Within r2SCAN meta-GGA, the arsenic vacancy with 2 added hydrogen atoms near the interface of Al2O3 on Ga-terminated GaAs(001) (1.7 Å into the GaAs from interface 1, the upper cation-terminated (001) face of GaAs against Al2O3) (remark: one site in one model; this method missed its lab check) is found to have a Ga–H bond length in charge state -1 of 1.565 Å, a harmonic Ga-H stretching-mode wavenumber (q = -1) of 1851 cm^-1, an anharmonic Ga–H stretching frequency, charge state -1 of 1772 cm^-1, a Ga-D stretch frequency in the harmonic approximation, charge state -1 of 1319 cm^-1 and an anharmonic Ga-D stretch wavenumber at charge state -1 of 1279 cm^-1. MoF2* + H* -> MoF* + HF* on Mo/Si-terminated tetragonal MoSi2 (110) was studied in harmonic transition-state theory on r²SCAN+rVV10//rev-vdW-DF2 (remark: the same calculation in rev-vdW-DF2 missed its lab check on barriers; the saddle is only one stage's, and another may be higher; DFT didn't follow the whole path), where its log10(k_f/s⁻¹) at 200 °C, per site at unit coverages equals -4.5, its log10(k_f/s⁻¹) at 300 °C, per site at unit coverages equals -1.3, its log10(k_f/s⁻¹) at 400 °C, per site at unit coverages equals 0.9 and its lg(k_rev/s⁻¹) at 300 °C, site-normalised, unit coverages equals 11.2. hexagonal Ti2AlN (space group P63/mmc) (MAX-phase structure, in tension along [0001], other stresses relaxed) was studied in GGA-PBEsol (remark: not checked against measurements), where its critical engineering strain ε_c at peak tensile stress equals 20 %. The ligand transfer F* + Zn(C2H5)2 → C2H5* + ZnF(C2H5), which hands C2H5 to a top Zr atom (originally bonded to 5 F and 3 O) on m-ZrO2(-111) fluorinated to 18.0 F per nm² (1.33 nm² cell) was studied in r²SCAN+rVV10 (remark: not checked against measurements; the starting site has a lower form; the surface is metastable, as it has a lower form), where its ΔE_ads before reaction (negative if bound) equals -0.60 eV, its net reaction energy including product desorption, relative to the separated reactants equals 1.00 eV, its energy of the adsorbed product state with respect to the separated reactants equals -0.10 eV and its E_des of the gaseous product equals 1.10 eV. Within r²SCAN+rVV10, the band of the bend of OH bonded to two Hf (the higher in wavenumber of 2 such; one mode per cell) at the reacting site after the step N-H* + SiMe3(NMe2) → N-SiMe3* + HNMe2 on aminated monoclinic HfO2(001), with 3.8 bridging NH2 and 3.8 bridging OH per nm² (1.1 nm² cell) (remark: such values missed their lab check in r2SCAN+rVV10; the product may have lower forms) is found to have a harmonic frequency ω of 1227 cm^-1 and a harmonic frequency of the deuterated isotopologue (D replacing H) of 884 cm^-1. The reaction HF(g) → F(surface) + 1/2 H2(g) on initially clean, unterminated 4H-SiC(11-20) after adsorbing 11.2 nm⁻² of F (1.07 nm² cell) was studied in RPBE//r²SCAN+rVV10 (remark: r2SCAN+rVV10 missed its lab check on metals; a rebuilt layer, which a real surface needn't reach), where its mean reaction energy between zero coverage and this coverage equals -1.38 eV. Within r2SCAN meta-GGA, O on N's site with added H near the interface of Si3N4 on the polar faces of GaN (6.0 Å into the GaN from interface 2, the N face, (000-1), of GaN against Si3N4) (remark: one site in one model; the same calculation in HSE06 missed its lab check) is found to have a defect transition level (+2/0) above E_V of GaN of 2.00 eV. An ordered monolayer of the carboxylic acid C9H18O2 (R-COOH → RCOO* + H*, R = octyl, H* on a surface anion) on bare tetragonal SrTiO3(001), TiO2-ended was studied in BEEF-vdW on rev-vdW-DF2 geometries (remark: this kind of calculation missed its lab check), where its molecular surface concentration (3.3 or 4.95, whichever has the lower energy per molecule) equals 3.30 molecules/nm². Within transition-state theory on rev-vdW-DF2 with r²SCAN+rVV10's prefactor, an isolated F adatom on single-layer WS2 (remark: the same calculation in r2SCAN+rVV10 missed its lab check on barriers) is found to have a single-path hopping rate in the most favorable direction at 25 °C of 3.7e+06 s⁻¹, a single-path hopping rate in the most favorable direction at 100 °C of 6.3e+07 s⁻¹, a single-path hopping rate in the most favorable direction at 250 °C of 1.6e+09 s⁻¹ and a single-path hopping rate in the most favorable direction at 400 °C of 9.6e+09 s⁻¹. Within r2SCAN meta-GGA, an O atom (neighbours Ga at 1.91 Å (which has 4 O), Ga at 2.03 Å (5 O), In at 2.31 Å (6 O), In at 2.34 Å (5 O); 2.53 Å from the defect) at an O vacancy holding one H (charge +1; as H on metal; the missing O was bonded to 3 In and 1 Ga; nearest metals In at 2.0 Å, In at 2.1 Å, Ga at 2.1 Å, In at 2.7 Å and Ga at 3.7 Å) in amorphous In-Ga-O with In:Ga = 3:1 (remark: not checked against measurements; a learned potential made the glass; without the cell's charged background, about 0.2 eV higher per unit of positive charge; with the core hole its sign may differ) is found to have an initial-state O 1s core-level shift (CLS) from the mean O binding energy in the defect-free film of 0.62 eV and a ΔE_B(O 1s, initial state) with respect to the same site in the defect-free cell of 0.41 eV. A surface Ga atom (bonded to 3 O, and to N of the adsorbate; 1.1 Å below the adsorbate-free surface's top heavy atom) beside reacted SiH2(NEt2)2 (turned into C8H23N2Si (with H from the slab, on Ga and O)) on non-crystalline InGaZnO4 carrying 6.9 OH per nm² of surface (coverage 0.43 per nm²) was studied in HSE06 ΔSCF on r²SCAN+rVV10 geometries (remark: its lab check passed, but had no case like this; one small patch, and a learned potential made the glass; the surface is metastable, as it has a lower form; its calibration, in a metal, may not carry over; other products may be lower), where its Ga 2p3/2 binding energy (referenced to the vacuum level of the adsorbate-free surface, calibrated to one measured line) equals 1122.29 eV. Within rev-vdW-DF2, MoO2I2 on CO-precovered Mo(110) (10.7 CO/nm²) (1.12 nm² cell) (remark: the layer rearranges into a higher form than its reference, and a lower one may exist) is found to have a d_min(Mo_ads-Mo_surf) of 2.65 Å, a smallest bond length between I of the adsorbate and Mo of the surface of 2.79 Å, a smallest bond length between O of the adsorbate and Mo of the surface of 2.05 Å, a max. Mo-I bond length (adsorbate) of 3.06 Å and a max. Mo-O bond length (adsorbate) of 2.11 Å.